| compound | symmetry | method | result |
|---|---|---|---|
| Ta3Ga2N | P4132 | r2SCAN | interband ε2 (3 eV) 18; interband ε2 (5 eV) 12 |
| Ti3S4 | P63/m | r2SCAN | interband ε2 (0.5 eV) 38; interband ε2 (0.75 eV) 32; interband ε2 (1 eV) 33; interband ε2 (1.25 eV) 19; interband ε2 (1.5 eV) 9.9; interband ε2 (2 eV) 8.9 |
| Ba-Ca-Ag-In compound BaCaAg4In2 | R-3m, rhombohedral | r2SCAN | interband ε2 (0.5 eV) 80; interband ε2 (0.75 eV) 35; interband ε2 (1 eV) 17; interband ε2 (1.25 eV) 15; interband ε2 (1.5 eV) 13; interband ε2 (2 eV) 7.1 |
| YZr2N3 | P-3m1 | r2SCAN | interband ε2 (0.5 eV) 17; interband ε2 (0.75 eV) 40; interband ε2 (1 eV) 14; interband ε2 (1.25 eV) 5.9; interband ε2 (1.5 eV) 3.2; interband ε2 (2 eV) 1.3 |
| Y-Au-Sn compound YAuSn | P6_3mc, hexagonal | r2SCAN | interband ε2 (0.5 eV) 1.2; interband ε2 (0.75 eV) 7.6; interband ε2 (1 eV) 20; interband ε2 (1.25 eV) 15; interband ε2 (1.5 eV) 14; interband ε2 (2 eV) 31 |
| Sr-Ni-Al compound SrNi2Al9 | I4_1/amd, tetragonal | r2SCAN | interband ε2 (3 eV) 17; interband ε2 (5 eV) 6.4 |
| Y-Cu-Al compound YCu2Al4 | Pnma, orthorhombic | r2SCAN | interband ε2 (0.5 eV) 59; interband ε2 (0.75 eV) 51; interband ε2 (1 eV) 32; interband ε2 (1.25 eV) 27; interband ε2 (1.5 eV) 25; interband ε2 (2 eV) 28 |
| SrPd5As2 (strontium palladium arsenide) | Immm, orthorhombic | r2SCAN | interband ε2 (0.5 eV) 86; interband ε2 (0.75 eV) 37; interband ε2 (1 eV) 22; interband ε2 (1.25 eV) 16; interband ε2 (1.5 eV) 14; interband ε2 (2 eV) 14 |
| Ba2Pd3P3 (barium palladium phosphide) | Immm, orthorhombic | r2SCAN | interband ε2 (3 eV) 8.3; interband ε2 (5 eV) 6.6 |
| La-Ni-Sn compound LaNi2Sn2 | I4/mmm, tetragonal | r2SCAN | interband ε2 (3 eV) 9.2; interband ε2 (5 eV) 11 |
| ScPtSi3 (scandium platinum silicide) | Cmmm, orthorhombic | r2SCAN | interband ε2 (3 eV) 19; interband ε2 (5 eV) 10 |
| Y2CuSi3 | P6/mmm | r2SCAN | interband ε2 (3 eV) 11; interband ε2 (5 eV) 9.6 |